Calculations on the (101) facet of Pd₂Sc₃Zr [No. 123] (12.6 Å film) with r2SCAN (remark: doubtful) yield a density of states within about 0.2 eV of the Fermi level of 0.993 states/eV per atom.
Calculations on the (100) facet of Co₂Cu₅ [No. 12] (8.2 Å film) with vdW-DF-cx yield a density of states within about 0.2 eV of the Fermi level of 0.799 states/eV per atom, a spin polarisation near the Fermi level of -57.45 % and a largest spin moment on one atom of 1.630 μB.
With HSE06, we obtain for the (110) facet of MgPd₂Sc₃ [No. 123] (7.1 Å film) (remark: doubtful) a density of states within about 0.2 eV of the Fermi level of 0.739 states/eV per atom.
With r2SCAN, we obtain for the (112̄0) facet of AlAuNb [No. 187] (6.6 Å film) a density of states within about 0.2 eV of the Fermi level of 0.758 states/eV per atom.
With r2SCAN, we obtain for the (101) facet of CrIr₅V₄ [No. 123] (10.7 Å film) a density of states within about 0.2 eV of the Fermi level of 0.901 states/eV per atom.
Calculations on cherepanovite (AsRh) with r2SCAN yield a density of states within about 0.2 eV of the Fermi level of 0.439 states/eV per atom.
Calculations on the (112̄0) facet of CNTa₂ [No. 187] (5.9 Å film) with optB88-vdW yield a density of states within about 0.2 eV of the Fermi level of 0.592 states/eV per atom.
Calculations on the (0001) facet of Al₄Ir₃ [No. 166] (13.5 Å film) with mBEEF yield a density of states within about 0.2 eV of the Fermi level of 0.437 states/eV per atom.
With LDA, we obtain for a nanosheet of HfPtSe₃Te [No. 8] (1 layer) a density of states within about 0.2 eV of the Fermi level of 0.254 states/eV per atom.
With r2SCAN, we obtain for the (110) facet of Mo₃W₄ [No. 12] (4.3 Å film) a density of states within about 0.2 eV of the Fermi level of 1.008 states/eV per atom.
Calculations on the (0001) facet of Ag₂Al₂Ga₄Mg₃ [No. 164] (12.2 Å film) with HSE06 yield a density of states within about 0.2 eV of the Fermi level of 0.253 states/eV per atom.
Calculations on Cu₅NiRu₂ [No. 156] with PBEsol yield a density of states within about 0.2 eV of the Fermi level of 0.839 states/eV per atom, a shear modulus (Hill average) of 74.86 GPa, a Young's modulus (Hill average) of 200.5 GPa, an elastic constant C11 of 332.2 GPa, an elastic constant C12 of 187.5 GPa and an elastic constant C13 of 124.7 GPa.